adsorbed CH3Cl on Al-terminated RuAl(100) was studied in rev-vdW-DF2 (remark: this method missed its lab check on binding energies), where its Gibbs free energy change on adsorption (harmonic) at 200 °C and 10 Pa equals 0.67 eV, its Gibbs free energy change on adsorption (harmonic) at 300 °C and 10 Pa equals 0.87 eV and its Gibbs free energy change on adsorption (harmonic) at 400 °C and 10 Pa equals 1.06 eV.

H_i in Ta (Im-3m) (at 1 bar H2, assuming no compound formation) was studied in PBEsol on rescaled r2SCAN geometries (remark: beyond the dilute limit, so only a formal value), where its log10 of the equilibrium concentration of dissolved H in atoms per host atom at 100 °C equals 3.3, its log10 of the equilibrium concentration of dissolved H in atoms per host atom at 400 °C equals 0.6 and its log10 of the equilibrium concentration of dissolved H in atoms per host atom at 800 °C equals -0.7.

Within r2SCAN meta-GGA, an O atom (bonded to 4 Zn at 1.94 to 2.12 Å) in a-GaZnO (Ga:Zn = 1:2) (quenched sample no. 1, free of defects) (remark: such values missed their lab check; a learned potential made the glass) is found to have a nuclear quadrupole coupling constant C_Q of ¹⁷O of 5.05 MHz and an EFG tensor asymmetry of 0.22.

The reaction Zn(C2H5)2(g) → ZnC2H5* + C2H5* (dissociative adsorption; ZnC2H5 goes to the P atom and C2H5 to the In atom) at two bonded surface atoms (bare In and bare P) on clean cation-polar (A) InP(111)-2×2 surface (surface cell area 1.80 nm²) was studied in r2SCAN+rVV10, where its interatomic distance of the newly created Zn-P bond in the reaction product equals 2.40 Å and its interatomic distance of the newly created C-In bond in the reaction product equals 2.20 Å.

One H2O molecule in compacted amorphous SiO2 (diffusion bottleneck of a single cell, in an Si10O10 ring, centered 1.91 Å from the closest atom of the guest-free glass, closest contact d(H–O) = 1.69 Å) was studied in rev-vdW-DF2 on r2SCAN+rVV10 geometries (remark: not checked against measurements; the glass is a bond-switching model), where its Ea for permeation (highest transition state on the easiest route through the glass vs. the free gas) equals 0.68 eV and its percolation barrier for diffusion through the glass, measured from the deepest site equals 1.19 eV.

the gas-phase reaction VMe4 + NH3 → VMe3(NH2) + CH4 was studied in CCSD(T)//PBE0-D3(BJ) (remark: not checked against measurements), where its enthalpy of reaction at 298 K equals -117.0 kJ/mol.

the (102) Ni2Si surface (Pnma) (outer planes as cut: Si/Ni/Ni/Ni2 at depths of 0.0/0.2/0.7/1.1 Å, axes: 5.0 × 3.7 × 7.0 Å) was studied in optB88-vdW//rev-vdW-DF2 (remark: not checked against measurements), where its specific surface energy (at mid-range chemical potentials) equals 2.4 J/m².

Within rev-vdW-DF2, Ti substituting for Te in free-standing monolayer 2H-MoTe2 (remark: a lower bound, as the guest's own compounds aren't counted; not checked against measurements) is found to have a Mo-rich formation energy for charge state q = 0, with titanium supplied from its hcp metal of 1.71 eV and a Te-rich formation energy for charge state q = 0, with titanium supplied from its hcp metal of 1.98 eV.

Within B2GP-PLYP-D3(BJ)//ωB97X-D3(BJ), the loss of Cl⁻ from YCl3(NH3) on gas-phase electron attachment to leave neutral YCl2(NH3) (remark: not checked against measurements) is found to have a thermodynamic threshold energy at 0 K of 2.20 eV.

Within r2SCAN-D4//ωB97X-D3(BJ), NH2⁻ formation from V(NH2)2 by gas-phase DEA with loss of neutral V(NH2) (remark: not checked against measurements) is found to have a thermodynamic threshold energy at 0 K of 3.09 eV.

Within rev-vdW-DF2, CoH(tmeda)Cl adsorbed on Co(0001) (tmeda: tetramethylethylenediamine) (remark: some starts fell apart, so it may be short-lived) is found to have a q_ads (Bader) of -0.22 e, a ΔWF on adsorption, 1.33 nm² per adsorbate of -1.65 eV and a top harmonic vibrational frequency of the adsorbed species of 3042 1/cm.

Within harmonic transition-state theory on RPBE//rev-vdW-DF2, the reaction Ni(CH2CHCH2)(Cp)* → Ni(CH2CHCH2)* + (Cp)* on Al/Ni-terminated NiAl(110) precovered with 12.8 Al per nm² (0.94 nm² cell) (remark: the surface itself rearranges; DFT didn't follow the whole path) is found to have a base-10 logarithm of the per-site reverse rate constant in s⁻¹ at 300 °C and unit coverages of -12.9.